{"formula": "ScRu2Ga2", "sg": "P4/mbm, tetragonal", "case": "neutral scandium antisite on the gallium site (ScGa), 30-atom supercell, elemental reference states", "xc": "hybrid DFT (HSE06)", "remark": "doubtful: it includes the strain energy of another functional's geometry", "E_form [eV]": 0.55}
{"formula": "MgSc2Sn2", "sg": "P4/mbm, tetragonal", "xc": "DFT (r2SCAN)", "formation enthalpy [eV atom⁻¹]": -0.57}
{"formula": "MgMn4O8", "sg": "C2, monoclinic", "case": "nitrogen atom occupying an oxygen lattice site (NO) (site 4 of 4), 1-in-16 replacement", "xc": "DFT (PBEsol)", "total magnetic moment per cell [Bohr magnetons]": 1, "largest atomic spin magnetic moment [Bohr magnetons]": 3.113}
{"formula": "C15 NbCo2", "xc": "r²SCAN+rVV10", "density of states within about 0.4 eV of the Fermi energy [states/eV per atom]": 1.432}
{"formula": "open-framework Si (Si24)", "case": "substitutional chlorine atom (ClSi) (site 1 of 3), 1-in-60 replacement", "xc": "TM", "remark": "doubtful: it includes the strain energy of another functional's geometry", "ΔE_sub [eV]": 1.87}
{"formula": "Cs2SnHg2Te4", "sg": "C2/m", "case": "(010) surface, 9.4 Å film", "xc": "hybrid DFT (HSE06)", "surface energy per unit area [J m-2]": 0.15}
{"formula": "Hf4ZnGa(1 0 1) surface", "sg": "P4/mcc, tetragonal", "case": "8.1 Å slab", "xc": "hybrid DFT (HSE06)", "density of states within about 0.2 eV of the Fermi energy [states/eV per atom]": 0.756}
{"formula": "Ge3SiC", "sg": "Cm", "case": "(010) surface, 7.3 Å film", "xc": "MS-B86bl", "remark": "doubtful: it includes the strain energy of another functional's geometry", "surface energy per unit area [J m-2]": 0.96}
{"formula": "CdSiP2", "sg": "I-42d", "case": "Ge substituting for Cd, 1 in 10", "xc": "SCAN+rVV10", "remark": "doubtful: it includes the strain energy of another functional's geometry", "ΔE_sub [eV]": 1.89}
{"formula": "Nb3VN4", "sg": "P3m1", "case": "neutral Nb vacancy (site 3 of 3), 32-atom cell", "xc": "PBEsol+DMFT", "largest local d moment surviving at long times in the paramagnet [Bohr magnetons]": 0.515, "maximum short-time (τ = 0) d-shell moment [Bohr magnetons]": 1.883}
{"formula": "stishovite (SiO2)", "sg": "P42/mnm, tetragonal", "case": "(1 0 1) facet, 9.0 Å slab", "xc": "MVS", "valence band maximum below the vacuum level [eV]": 7.40, "experiment": "SiO2 (amorphous): ionisation energy = 9.4 eV"}
{"formula": "ScHfCo4", "sg": "F-43m, cubic", "case": "neutral vacancy on the hafnium sublattice (VHf), 24 atoms per supercell", "xc": "hybrid DFT (HSE06)", "density of states within about 0.4 eV of the Fermi energy [states/eV per atom]": 0.461, "spin polarisation in the vicinity of the Fermi level [%]": -10.62, "total magnetic moment per cell [Bohr magnetons]": 20.37, "largest atomic spin magnetic moment [Bohr magnetons]": 1.996}